Crystal & Space group & Case & Method & Result \\
\hline
tantalum disulphide & No. 166 & Pt at the Ta position, doped with 25% platinum & rMS-RPBEl & mean density of states in a window of roughly ±0.4 eV centred on E$_{F}$ 0.370 states/eV per atom \\
Ba$_{2}$Pt$_{3}$PdGa$_{4}$ & No. 21 & Sn at the Ga position (site 2 of 3), substitution level 1/12 & PBEsol & energy of substitution 0.1 eV \\